Calculated properties

With r2SCAN+rVV10, we obtain for BaAg2Pa2S7 (space group I4/mmm) an energy separation between the two highest valence bands of 0.00 eV. Calculations on Hg2BrCl (space group I4mm) with r2SCAN+rVV10 yield an energy separation between the two highest valence bands of 0.72 eV. Calculations on BiGaRbH (space group #156) with r2SCAN+rVV10 yield an energy separation between the two highest valence bands of 0.00 eV. Calculations on C9H24Cl2N2O (space group #2) with r2SCAN+rVV10 yield an energy separation between the two highest valence bands of 0.00 eV. Calculations on SnCaSr2Te4 (space group #10) with r2SCAN+rVV10 yield an energy separation between the two highest valence bands of 0.57 eV. Calculations on CsAg2Br2F (space group P21/m) with r2SCAN+rVV10 yield an energy separation between the two highest valence bands of 0.25 eV. With DFT-r2SCAN, we obtain for PaLiN2 (space group #141) an energy separation between the two highest valence bands of 0.00 eV. Calculations on Pb2TlCsCl6 (space group #38) with r2SCAN+rVV10 yield an energy separation between the two highest valence bands of 1.17 eV. Calculations on Cs2TiI4F2 (space group C2/m) with r2SCAN+rVV10 yield an energy separation between the two highest valence bands of 0.17 eV. Calculations on ordered MgTe0.5Se0.5 (space group #123) with DFT-r2SCAN yield an energy separation between the two highest valence bands of 0.00 eV. Calculations on V2TiBaO8 (space group #164) with DFT-r2SCAN yield an energy separation between the two highest valence bands of 0.20 eV. With r2SCAN+rVV10, we obtain for C32H26O8 (space group P-1) an energy separation between the two highest valence bands of 0.16 eV. With DFT-r2SCAN, we obtain for ZnLaPO (space group #166) an energy separation between the two highest valence bands of 0.00 eV. With r2SCAN+rVV10, we obtain for ZrLiKCl6 (space group #163) an energy separation between the two highest valence bands of 0.00 eV. Calculations on GaSbO3 (space group #9) with DFT-r2SCAN yield an energy separation between the two highest valence bands of 0.54 eV. Calculations on KHgI3·H2O (space group Pna21) with r2SCAN+rVV10 yield an energy separation between the two highest valence bands of 0.03 eV. With r2SCAN+rVV10, we obtain for C14H14Zr (space group #9) an energy separation between the two highest valence bands of 0.00 eV. Calculations on ScTlGeCl6 (space group #149) with r2SCAN+rVV10 yield an energy separation between the two highest valence bands of 1.05 eV. Calculations on K2ZnBr4 (space group P21) with r2SCAN+rVV10 yield an energy separation between the two highest valence bands of 0.03 eV. Calculations on K2RbCsOI2 (space group #107) with r2SCAN+rVV10 yield an energy separation between the two highest valence bands of 0.00 eV. With r2SCAN+rVV10, we obtain for C13H11N3O2 (space group #2) an energy separation between the two highest valence bands of 0.27 eV. Calculations on ordered Ba0.5Sr0.5TiO3 (space group #107) with DFT-r2SCAN yield an energy separation between the two highest valence bands of 0.10 eV. With r2SCAN+rVV10, we obtain for SnBeAg2Se4 (space group #82) an energy separation between the two highest valence bands of 0.12 eV. Calculations on C12S2Cl10 (space group #15) with r2SCAN+rVV10 yield an energy separation between the two highest valence bands of 0.00 eV. With r2SCAN+rVV10, we obtain for Au2AgRbS2 (space group #12) an energy separation between the two highest valence bands of 0.53 eV. Calculations on TaCaAsO6 (space group #163) with DFT-r2SCAN yield an energy separation between the two highest valence bands of 0.00 eV. Calculations on K2N2SO5 (space group #62) with DFT-r2SCAN yield an energy separation between the two highest valence bands of 0.00 eV. Calculations on Ca7H12At2 (space group #174) with DFT-r2SCAN yield an energy separation between the two highest valence bands of 0.13 eV. Calculations on rubidium metazirconate (space group #63) with DFT-r2SCAN yield an energy separation between the two highest valence bands of 0.04 eV. With r2SCAN+rVV10, we obtain for Cs4H2BrF (space group #74) an energy separation between the two highest valence bands of 0.00 eV. Calculations on C10H11NO2 (space group #2) with r2SCAN+rVV10 yield an energy separation between the two highest valence bands of 0.01 eV. Calculations on K2Ag2HfS4 (space group C222) with r2SCAN+rVV10 yield an energy separation between the two highest valence bands of 0.24 eV.